Q: What does r2SCAN give for Ag3PtRh3O8 in C2/m, monoclinic?
A: The E(VB) − E(VB−1) is 0.09 eV.

Q: What does r2SCAN+rVV10 give for C13H13NO2 in P21?
A: The dE_g/dP is -80.2 meV/GPa, the calculated band-gap deformation potential dE_g/d ln V is 0.97 eV, the calculated rate of change of the minimum vertical gap with the natural logarithm of volume is 0.90 eV and the bulk modulus −V(∂P/∂V) is 12.0 GPa.

Task: estimate the r2SCAN result for La5CuIn4 in P4/mmm.
Answer: electron occupation of the 5d subshell per lanthanum atom 2.2, E_F-referenced center of mass of the occupied La 5d partial DOS -1.69 eV, electron occupation of the 4f subshell per lanthanum atom 0.1, E_F-referenced center of mass of the occupied La 4f partial DOS -1.06 eV, electron occupation of the 3d subshell per copper atom 9.7 and E_F-referenced center of mass of the occupied Cu 3d partial DOS -2.96 eV

Task: estimate the r2SCAN+rVV10 result for CsGaAl2Cl8 in R-3.
Answer: in-plane (ab) electron effective mass 0.67 m_0 and m_e* along c 1.1 m_0

Q: What does r2SCAN give for FeRh4Cu in P4/mmm?
A: The modulus of rigidity (G) is 104 GPa, the modulus of elasticity in tension is 272 GPa, the Poisson's ratio is 0.30, the volumetric mass density is 11.1 g cm⁻³, the bulk modulus −V(∂P/∂V) is 230 GPa and the universal anisotropy index A^U is 0.67.

Task: estimate the r2SCAN result for LiAg5Cl8 in I-4.
Answer: EFG tensor eigenvalue V_zz for Li 0.12 ×10²¹ V/m², Li quadrupolar asymmetry parameter η_Q 0.00, magnitude of the Li quadrupole coupling constant 0.113 MHz and highest ν_NQR(Li) 0.057 MHz

Task: estimate the r2SCAN+rVV10 result for C2H9N9O in P-1, triclinic.
Answer: EFG tensor eigenvalue V_zz for O 13.5 ×10²¹ V/m², O quadrupolar asymmetry parameter η_Q 0.54, magnitude of the O quadrupole coupling constant 8.37 MHz and highest ν_NQR(O) 2.39 MHz

Task: estimate the r2SCAN+rVV10 result for GeSbTe in Pnna, orthorhombic.
Answer: EFG tensor eigenvalue V_zz for Sb -19.6 ×10²¹ V/m², Sb quadrupolar asymmetry parameter η_Q 0.23, magnitude of the Sb quadrupole coupling constant 257 MHz, highest ν_NQR(Sb) 76.2 MHz, EFG tensor eigenvalue V_zz for Te -57.6 ×10²¹ V/m² and Te quadrupolar asymmetry parameter η_Q 0.36

Task: estimate the r2SCAN result for Sc7Sn3C2 in Cmmm, orthorhombic.
Answer: calculated bandgap energy 0.0 eV

Task: estimate the r2SCAN result for HfPN3 in C2/c, monoclinic.
Answer: effective mass m_n* for electrons 24° away from [101] 0.56 m_0, effective mass m_n* for electrons 11° away from [10−1] 1.0 m_0 and electron effective mass along b 2.0 m_0

Task: estimate the r2SCAN result for Rb3Cu8S6 in C2/m, monoclinic.
Answer: modulus of rigidity (G) 18.9 GPa, modulus of elasticity in tension 49.7 GPa, Poisson's ratio 0.31, volumetric mass density 4.87 g cm⁻³, bulk modulus −V(∂P/∂V) 43.4 GPa and universal anisotropy index A^U 0.74

Q: What does r2SCAN+U give for Ba2HfVO6 in I4/mmm?
A: The abs(m_spin) on V (SOC) is 0.79 Bohr magnetons.